Calculations on RbS2Sb in C2/c, No. 15 (gap: own, wavelength: 589, thickness: 500) with r2SCAN with independent particles and r2SCAN's gap yield a high-frequency dielectric constant ε∞ in the independent-particle approximation of 5.51.

With r2SCAN, we obtain for Cu3SrTe3 in R3m, No. 160 a calculated energy gap of 0.0 eV.